DFT results

HSE06 run on MgScTi2N [P4/mmm] finished: lowest optical phonon at the zone centre (negative if imaginary) = 234.9 cm⁻¹
r2SCAN run on Nb3CoMo4 [P4/mmm] (remark: without LO-TO splitting) finished: top optical phonon = 258 cm-1
HISS run on Mo3HfCN3 [P4mm], using the Ti3HfCN3 cell parameters finished: density of states within about 0.2 eV of the Fermi level = 0.442 states/eV per atom
PBEsol+SOC run on LaNi5Al2 [I4/mmm] finished: density of states within about 0.2 eV of the Fermi level = 0.427 states/eV per atom
r2SCAN run on WTiMo2S8 [P-6m2] (remark: doubtful: it includes the strain energy of another functional's geometry) finished: energy of formation = -1.06 eV/atom
HISS run on CaSnS2 [P4/mmm], on the lattice of CaSnSe2 finished: calculated smallest direct gap = 0.583 eV
PBEsol run on LiLaSe2 [P-3m1] finished: lowest optical phonon at the zone centre (negative if imaginary) = 73.25 cm⁻¹, mean electronic relative permittivity = 7.053, long-wavelength refractive index (mean over directions) = 2.656
WC run on Al4AsP3 [P3m1] (remark: doubtful: it includes the strain energy of another functional's geometry) finished: energy of formation = -0.56 eV/atom
HSE06 run on BaAl2PtAu [I4mm] finished: density of states within about 0.2 eV of the Fermi level = 0.472 states/eV per atom
r²SCAN+SOC run on Zr3PdPt2Zn3In3 [Imm2], under 20 GPa pressure finished: volume = 15.9 Å³/atom
PET-OMat-S (machine-learned potential) run on HfNbInAl [P4mm] finished: lowest optical phonon at the zone centre (negative if imaginary) = 82.21 cm⁻¹
PBEsol run on orthorhombic VIr, under uniaxial strain of -1% in the [100] direction (remark: doubtful: the average over energy may be far from the value at the Fermi level itself, and can even change the other way) finished: density of states within about 0.2 eV of the Fermi level = 0.663 states/eV per atom
r2SCAN run on Mg5S3SeTe [Imm2], applied [100]–[010] shear of +6.75% finished: mean distance to the nearest neighbour = 2.514 Å, shortest distance from Te to its first shell of neighbours = 2.736 Å, longest distance from Te to its first shell of neighbours = 2.736 Å
PBEsol run on BeMgSn2Sb4 [I-42m] finished: shear modulus (Hill average) = 21.21 GPa, Young's modulus (Hill average) = 55.08 GPa, elastic constant C11 = 68.91 GPa, elastic constant C12 = 35.16 GPa, elastic constant C13 = 36.24 GPa, elastic constant C33 = 58.67 GPa
LDA run on CdBeSe2 [I-42d] finished: energy of formation = -0.65 eV/atom
r2SCAN run on K2CdGeS4 [I-4] finished: mean electron mass = 0.38 m_e
SCAN run on PtCoO2 delafossite, +2.4% (0001) biaxial strain finished: energy relative to the unstrained cell = 16.88 meV/atom, mean in-plane stress, positive in tension = 10.86 GPa
r2SCAN run on stannite-type Cu2HgSnS4, uniaxially strained by -2.4% along [100], zero transverse strain (remark: without LO-TO splitting) finished: top optical phonon = 355 cm-1
HSE06 run on ScAgAl [P-6m2] (remark: without LO-TO splitting) finished: top optical phonon = 297 cm-1
r2SCAN run on MgHf3N4 [Pm-3m] finished: lattice constant a = 4.485 Å, density = 11.33 g/cm³, mean distance to the nearest neighbour = 2.243 Å
r²SCAN+rVV10 run on Cu2CdSnSSe3 [Cm] (remark: doubtful: the gap is so narrow that the bands may be crossed or inverted) finished: calculated smallest direct gap = 0.075 eV
M06 run on TiGeO4 [I-4m2], +1% (001) biaxial strain finished: calculated smallest direct gap = 4.776 eV
vdW-DF2 run on Ca3AsBrCl2 [P4/mmm] finished: hole mass (harmonic mean over directions) = 0.408 m_e, shear modulus (Hill average) = 24.41 GPa, Young's modulus (Hill average) = 60.13 GPa, elastic constant C11 = 82.09 GPa, elastic constant C12 = 12.68 GPa
r2SCAN run on KLiO [Cmce], +2.25% shear strain between [100] and [010] finished: static permittivity = 9.2
RPA@r²SCAN run on HgSnS [P3m1] (remark: doubtful: it includes the strain energy of another functional's geometry) finished: energy of formation = -0.23 eV/atom
rVV10 run on Sr2TeI2 [R-3m] finished: hole mass (harmonic mean over directions) = 0.585 m_e, shear modulus (Hill average) = 9.85 GPa, Young's modulus (Hill average) = 25.25 GPa, elastic constant C11 = 37.67 GPa, elastic constant C12 = 11.35 GPa
HSE06 run on AuInTe4 [C2/m], -1.5% (001) biaxial strain finished: calculated band gap = 0.00 eV
WC run on InGaAsSb [I2_12_12_1] finished: energy of formation = -0.15 eV/atom
HSE06 run on Hg3In3As2PSe3 [Cm], +1.5% (010) biaxial strain finished: volume = 29.0 Å³/atom
PBEsol run on InPO4 [Cmmm] finished: calculated band gap = 1.06 eV; vs experiment: InPO4 (orthorhombic, Cmcm): band gap = 4.5 eV
LAK run on FrRb2Ag3Bi2 [R-3m] finished: calculated smallest direct gap = 1.367 eV
rVV10 run on ZrMoSe3Te [P3m1] (remark: without LO-TO splitting) finished: top optical phonon = 266 cm-1